Computed values

Calculations on HfI4 adsorbed on a full inhibitor layer of acetic acid (bound by AcOH + OH* → C2H3O2* + H2O; 3.4 per nm²) on amorphous SiO₂ surface with an OH density of 4.1 nm⁻² (1.45 nm² cell) with r2SCAN+rVV10 (remark: not checked against measurements; one patch of a glass that a learned potential made; the slab has a lower form) yield a molecular adsorption energy (negative if bound) of -1.51 eV.
With optB88-vdW//r2SCAN+rVV10, we obtain for trimethylgallium adsorbed on a full inhibitor layer of aniline (bound by aniline + OH* → C6H6N* + H2O; 4.5 per nm²) on amorphous Al2O3 with 7.2 OH per nm² (1.11 nm² cell) (remark: not checked against measurements; one patch of a glass that a learned potential made; the slab has a lower form) a molecular adsorption energy (negative if bound) of -0.51 eV.
Calculations on (cyclopentadienyl)tris(dimethylamido)hafnium adsorbed on a full inhibitor layer of pyridine (bound by pyridine → C5H4N* + ½ H2; 4.7 per nm²), less one molecule per cell, on W (110), bare (1.48 nm² cell) with rev-vdW-DF2//r2SCAN+rVV10 (remark: not checked against measurements) yield a molecular adsorption energy (negative if bound) of -0.96 eV.
With optB88-vdW//r2SCAN+rVV10, we obtain for HfCl4 adsorbed on a full inhibitor layer of ethanol (bound by EtOH → C2H5O* + ½ H2; 6.7 per nm²), less one molecule per cell, on clean (100)-oriented TiN surface (1.78 nm² cell) (remark: not checked against measurements; it binds more strongly between the inhibitors) a molecular adsorption energy (negative if bound) of -0.68 eV.
With rev-vdW-DF2//r2SCAN+rVV10, we obtain for Mo(CO)6 adsorbed on a full inhibitor layer of methanesulfonic acid (bound by MeSO3H + NH2* → CH3SO3* + NH3; 3.4 per nm²), less one molecule per cell, on a-Si₃N₄ with 4.3 NH₂/nm² and 4.3 NH/nm² (1.16 nm² cell) (remark: not checked against measurements; one patch of a glass that a learned potential made; the slab has a lower form) a molecular adsorption energy (negative if bound) of -0.58 eV.
Calculations on diethyl sulfide adsorbed on Ru (0001), bare (1.01 nm² cell) with r2SCAN+rVV10 yield a molecular adsorption energy (negative if bound) of -2.42 eV.
With ωB97M-V//r2SCAN+rVV10, we obtain for CF3C2H4SH adsorbed on amorphous HfO₂ surface with an OH density of 6.7 nm⁻² (1.19 nm² cell) (remark: not checked against measurements; one patch of a glass that a learned potential made) a molecular adsorption energy (negative if bound) of -1.17 eV.
Calculations on HfI4 adsorbed on a full inhibitor layer of ethanol (bound by EtOH → C2H5O* + ½ H2; 4.7 per nm²) on Cu (111), bare (1.48 nm² cell) with r2SCAN+rVV10 (remark: not checked against measurements) yield a molecular adsorption energy (negative if bound) of -0.46 eV.
Calculations on MoOF4 adsorbed on Co (0001), bare (0.84 nm² cell) with rev-vdW-DF2//r2SCAN+rVV10 (remark: this method missed its lab check on desorption; the adsorbed molecule has a nearly broken bond) yield a molecular adsorption energy (negative if bound) of -1.09 eV.